First-principles data

[DFT (PBEsol)] InGaTe₂ [P4/mmm, tetragonal], 1.5 GPa: calculated band gap = 0.00 eV
[PBE0-1/3] zinc-blende InP, +2.4% shear, axes [110] and [001]: calculated band gap = 2.44 eV [measured: unstrained InP (zincblende, F-43m): band gap 1.34 eV (300 K, direct)]
[DFT (r2SCAN)] InAu2Sb [Pm]: density of states within about 0.2 eV of the Fermi level = 0.384 states/eV per atom, mean Fermi velocity = 9.411 10⁵ m/s
[PET-OMat-S (machine-learned potential)] Na₂SeS [P6₃mc, hexagonal]: bulk modulus = 23 GPa
[r2SCAN+D3(BJ)-ATM] MgCdO₂ [I4̄2d, tetragonal]: volume = 13.7 Å³/atom
[PET-OMAD-S (machine-learned potential)] Hg2SnSiAs4 [I-4] (remark: without LO-TO splitting): highest zone-center phonon = 356 cm-1
[r2SCAN+SOC] Ta2WC2Si [I4mm] (remark: doubtful: it includes the strain energy of another functional's geometry): formation energy = -0.17 eV/atom
[hybrid DFT (HSE06)] LiInO2 [I41/amd]: calculated smallest direct gap = 4.070 eV
[QSGW] SrMg2Bi2 [I4/mmm], +2% biaxial strain in the (001) plane (remark: doubtful: the step to a band edge, which was taken from another method's bands, may not hold here): calculated smallest direct gap = 0.437 eV
[hybrid DFT (HSE06)] HfGeSe4 [I41/a], +2.4% uniaxial strain along [100]: density of states within about 0.4 eV of the Fermi level = 0.135 states/eV per atom, energy relative to the unstrained cell = 4.762 meV/atom, uniaxial stress, positive in tension = 2.815 GPa
[r2SCAN-L] Ti₄AlO₂S [P6̄m2, hexagonal]: calculated band gap = 0.00 eV
[rSCAN] Mg₂Sc₂Pt₃ [R3̄m, rhombohedral] (remark: doubtful: it includes the strain energy of another functional's geometry): formation energy = -1.08 eV/atom
[DFT (r2SCAN)] Ga4N3As [Pmm2]: calculated band gap = 0.00 eV
[hybrid DFT (HSE06)] TaPO5 [P4/nmm], at 10 GPa: calculated smallest direct gap = 5.998 eV
[hybrid DFT (HSE06)] Cu₄Ni₂Sn₃Sb₃ [R32, rhombohedral]: density of states within about 0.4 eV of the Fermi level = 0.328 states/eV per atom
[r2SCAN+D3(BJ)-ATM] CuZn₂AlS₄ [I4̄2m, tetragonal]: electron effective mass = 0.22 m_e